DFT results

Calculations on Zr3NbSe6Te2 [P3m1, no. 156] with r2SCAN+D3(BJ) yield a formation energy of -1.15 eV atom⁻¹.